Computed values

Compound  System  Theory  Remark  Energy change from the bare film (per 3 O replaced by 2 N, taking up NH3 and giving off H2O, negative if favorable) [eV]
slab model of the antipolar orthorhombic Pbca ZrO₂ (100) surface (free-standing, 6 cation layers)  indexed on a 10.1 × 5.3 × 5.1 Å cell, with 1 × (3 O replaced by 2 N) on each face per 27 Å² cell  r2SCAN on r2SCAN+rVV10 geometries  not checked against measurements; the bare film is only metastable  4.966
a free-standing (101) film of 5 cation layers cut from tetragonal (P42/nmc) HfO2  indexed on a 3.6 × 3.6 × 5.2 Å cell, with 1 × (3 O replaced by 2 N) on each face per 45 Å² cell  PBEsol on r2SCAN+rVV10 geometries  not checked against measurements; the bare film is only metastable; it may have no barrier to the lower form; only metastable  4.600